First-principles data

At the hybrid DFT (HSE06) level, the complex formed by C at a substitutional site and Cu in an interstitial position in Si (elemental silicon) shows a pair binding energy (Fermi level at the valence band maximum, > 0 is attractive) of -0.07 eV and a pair binding energy (Fermi level in the middle of the gap, > 0 is attractive) of -0.07 eV.
At the hybrid DFT (HSE06) level, the complex formed by a Ca dopant on a Hf site and an In dopant on a Hf site in monoclinic hafnium dioxide (space group P21/c, No. 14) (remark: the host may rearrange around Ca_Hf–In_Hf(0); the host may rearrange around Ca_Hf(0)) shows a pair binding energy (neutral defects, > 0 is attractive) of 0.91 eV.
At the hybrid DFT (HSE06) level, the complex formed by an Al dopant on a Hf site and a Ta dopant on a Hf site in monoclinic ordered Hf0.5Zr0.5O2 (space group Pc, No. 7) (an ordered alloy) (remark: some electrons of Al_Hf–Ta_Hf(-5) may be the host's own; Al_Hf–Ta_Hf(-5) may not be converged; some electrons of Ta_Hf(-4) may be the host's own) shows a pair binding energy ((Al_Hf–Ta_Hf)[-5] formed from Al_Hf[-1] + Ta_Hf[-4], > 0 is attractive) of -0.21 eV.
According to hybrid DFT (HSE06), the complex formed by an As dopant on a Si site and a vacancy on the Si sublattice in α-quartz silicon dioxide (remark: As_Si–v_Si(-3) may not be converged; the host may rearrange around v_Si(-2)) has a pair binding energy ((As_Si–V_Si)[-3] formed from As_Si[-1] + V_Si[-2], > 0 is attractive) of 2.09 eV.
At the DFT (r2SCAN) level, the complex formed by a vacancy on the O sublattice and H in an interstitial position in monoclinic InGaZnO4 (indium gallium zinc oxide) (space group P2/m, No. 10) (an ordered alloy) shows a pair binding energy ((V_O–H_i)[+1] formed from V_O[0] + H_i[+1], > 0 is attractive) of 1.08 eV.
At the hybrid DFT (HSE06) level, the complex formed by a Cl dopant on an O site and a Cl dopant on an O site in alpha-aluminium oxide shows a pair binding energy ((Cl_O–Cl_O)[+2] formed from Cl_O[+1] + Cl_O[+1], > 0 is attractive) of 0.10 eV.
According to DFT (r2SCAN), the complex formed by H in an interstitial position and H in an interstitial position in beta-trisilicon tetranitride has a pair binding energy ((H_i–H_i)[+2] formed from H_i[+1] + H_i[+1], > 0 is attractive) of -0.83 eV, a pair binding energy ((H_i–H_i)[0] formed from H_i[-1] + H_i[+1], > 0 is attractive) of 3.19 eV and a pair binding energy ((H_i–H_i)[-2] formed from H_i[-1] + H_i[-1], > 0 is attractive) of -0.36 eV.
According to PBE0, the complex formed by a Ti dopant on an In site and a vacancy on the In sublattice in c-indium sesquioxide (remark: the host may rearrange around Ti_In–v_In(+2); the host may rearrange around v_In(+1)) has a pair binding energy ((Ti_In–V_In)[+2] formed from Ti_In[+1] + V_In[+1], > 0 is attractive) of 0.28 eV.
According to hybrid DFT (HSE06), the complex formed by an Al dopant on a Si site and a B dopant on a Si site in 4H-carborundum (space group P63mc, No. 186) has a pair binding energy ((Al_Si–B_Si)[0] formed from Al_Si[0] + B_Si[0], > 0 is attractive) of 0.43 eV, a pair binding energy ((Al_Si–B_Si)[-1] formed from Al_Si[-1] + B_Si[0], > 0 is attractive) of 0.21 eV and a pair binding energy ((Al_Si–B_Si)[-2] formed from Al_Si[-1] + B_Si[-1], > 0 is attractive) of -0.48 eV.
At the PBE0 level, the complex formed by a Si dopant on a B site and H in an interstitial position in c-boron nitride shows a pair binding energy ((Si_B–H_i)[+2] formed from Si_B[+1] + H_i[+1], > 0 is attractive) of -0.68 eV and a pair binding energy ((Si_B–H_i)[0] formed from Si_B[+1] + H_i[-1], > 0 is attractive) of 2.26 eV.
According to DFT (r2SCAN), the complex formed by a Ge dopant on a La site and a N dopant on an O site in A-lanthanum(III) oxide (remark: the host may rearrange around Ge_La–N_O(-2)) has a pair binding energy ((Ge_La–N_O)[-2] formed from Ge_La[-1] + N_O[-1], > 0 is attractive) of 0.46 eV.
At the hybrid DFT (HSE06) level, the complex formed by a B dopant on an Al site and a vacancy on the Al sublattice in AlN (aluminium nitride) (remark: B_Al–v_Al(+3) can rearrange into a lower defect; the host may rearrange around B_Al–v_Al(+3); B_Al–v_Al can rearrange into a lower defect; v_Al can rearrange into a lower defect) shows a pair binding energy ((B_Al–V_Al)[+3] formed from B_Al[+1] + V_Al[+1] + h⁺, > 0 is attractive) of 0.53 eV.
According to PBE0, the complex formed by a Cl dopant on an O site and a N dopant on an O site in baddeleyite (zirconium oxide) (remark: Cl_O–N_O(+6) may not be converged) has a pair binding energy ((Cl_O–N_O)[+6] formed from Cl_O[+1] + N_O[+5], > 0 is attractive) of 0.04 eV.
According to DFT (r2SCAN), the complex formed by a P dopant on a Si site and a Sn dopant on a Ge site in zinc-blende Si0.5Ge0.5 (an ordered alloy) (remark: P_Si–Sn_Ge(+1) can rearrange into a lower defect; P_Si(+1) can rearrange into a lower defect; Sn_Ge(0) can rearrange into a lower defect) has a pair binding energy ((P_Si–Sn_Ge)[+1] formed from P_Si[+1] + Sn_Ge[0], > 0 is attractive) of 0.19 eV.
According to PBE0, the complex formed by a Mg dopant on a Zn site and a N dopant on an O site in ZnO (zinc(II) oxide) (remark: the host may rearrange around Mg_Zn–N_O(+3); the host may rearrange around N_O(+3)) has a pair binding energy ((Mg_Zn–N_O)[+3] formed from Mg_Zn[0] + N_O[+3], > 0 is attractive) of -0.19 eV.
According to DFT (r2SCAN), the complex formed by a F dopant on an O site and a vacancy on the Ti sublattice in anatase titania has a pair binding energy ((F_O–V_Ti)[-3] formed from F_O[+1] + V_Ti[-4], > 0 is attractive) of 0.77 eV.
At the hybrid DFT (HSE06) level, the complex formed by a N dopant on a P site and a S dopant on a P site in GaP (gallium(III) phosphide) shows a pair binding energy (Fermi level at the valence band maximum, > 0 is attractive) of 0.02 eV, a pair binding energy (Fermi level in the middle of the gap, > 0 is attractive) of 0.02 eV and a pair binding energy (neutral defects, > 0 is attractive) of 0.29 eV.
At the DFT (r2SCAN) level, B on Be's site next to F on O's site in wurtzite BeO (space group P63mc) (remark: B_Be–F_O(-4) can rearrange into a lower defect; B_Be–F_O(-4) may not be converged; B_Be–F_O can rearrange into a lower defect) shows a pair binding energy ((B_Be–F_O)[-4] formed from B_Be[-3] + F_O[-1], > 0 is attractive) of 2.23 eV.
At the DFT (r2SCAN) level, F on O's site next to F on O's site in cubic Y2O3 (space group Ia-3) shows a pair binding energy ((F_O–F_O)[+2] formed from F_O[+1] + F_O[+1], > 0 is attractive) of -0.28 eV, a pair binding energy ((F_O–F_O)[0] formed from F_O[0] + F_O[0], > 0 is attractive) of 0.49 eV, a pair binding energy ((F_O–F_O)[-1] formed from F_O[-1] + F_O[0], > 0 is attractive) of 0.38 eV and a pair binding energy ((F_O–F_O)[-2] formed from F_O[-1] + F_O[-1], > 0 is attractive) of -0.07 eV.
At the hybrid DFT (HSE06) level, the complex formed by a C dopant on an As site and a vacancy on the Ga sublattice in GaAs (gallium(III) arsenide) (remark: C_As–v_Ga can rearrange into a lower defect; v_Ga can rearrange into a lower defect) shows a pair binding energy ((C_As–V_Ga)[-1] formed from C_As[-1] + V_Ga[0], > 0 is attractive) of -0.09 eV, a pair binding energy ((C_As–V_Ga)[-2] formed from C_As[-1] + V_Ga[-1], > 0 is attractive) of -0.34 eV and a pair binding energy ((C_As–V_Ga)[-3] formed from C_As[-1] + V_Ga[-2], > 0 is attractive) of -0.51 eV.
At the DFT (r2SCAN) level, the complex formed by a F dopant on an O site and a Si dopant on a Sc site in bixbyite scandium(III) oxide shows a pair binding energy ((F_O–Si_Sc)[+2] formed from F_O[+1] + Si_Sc[+1], > 0 is attractive) of 0.18 eV, a pair binding energy ((F_O–Si_Sc)[0] formed from F_O[+1] + Si_Sc[-1], > 0 is attractive) of 0.94 eV and a pair binding energy ((F_O–Si_Sc)[-2] formed from F_O[-1] + Si_Sc[-1], > 0 is attractive) of 1.00 eV.
According to PBE0, the complex formed by a Ge dopant on a Ga site and H in an interstitial position in monoclinic gallia has a pair binding energy ((Ge_Ga–H_i)[+2] formed from Ge_Ga[+1] + H_i[+1], > 0 is attractive) of -0.36 eV.
At the DFT (r2SCAN) level, F on O's site next to Si on Ge's site in alpha-quartz GeO2 (space group P3121) shows a pair binding energy ((F_O–Si_Ge)[+1] formed from F_O[+1] + Si_Ge[0], > 0 is attractive) of 0.08 eV.
At the DFT (r2SCAN) level, the complex formed by a C dopant on an As site and a C dopant on an As site in CuAu-I ordered In0.5Ga0.5As (space group P-4m2, No. 115) (an ordered alloy) shows a pair binding energy ((C_As–C_As)[-2] formed from C_As[-1] + C_As[-1], > 0 is attractive) of -0.31 eV.
According to hybrid DFT (HSE06), the complex formed by an In dopant on a Cd site and a P dopant on a Te site in CdTe (cadmium(II) telluride) has a pair binding energy ((In_Cd–P_Te)[0] formed from In_Cd[+1] + P_Te[-1], > 0 is attractive) of 0.58 eV.
According to PBE0, the complex formed by a Sb dopant on a Sn site and a vacancy on the Sn sublattice in rutile stannic oxide (space group P42/mnm, No. 136) (remark: Sb_Sn–v_Sn can rearrange into a lower defect; v_Sn can rearrange into a lower defect) has a pair binding energy ((Sb_Sn–V_Sn)[-2] formed from Sb_Sn[+1] + V_Sn[-3], > 0 is attractive) of 1.75 eV.
At the hybrid DFT (HSE06) level, the complex formed by a Fe dopant on a Ga site and a Sc dopant on a Ga site in GaN (gallium(III) nitride) shows a pair binding energy ((Fe_Ga–Sc_Ga)[+1] formed from Fe_Ga[0] + Sc_Ga[0] + h⁺, > 0 is attractive) of 0.06 eV, a pair binding energy ((Fe_Ga–Sc_Ga)[0] formed from Fe_Ga[0] + Sc_Ga[0], > 0 is attractive) of 0.04 eV and a pair binding energy ((Fe_Ga–Sc_Ga)[-1] formed from Fe_Ga[-1] + Sc_Ga[0], > 0 is attractive) of 0.09 eV.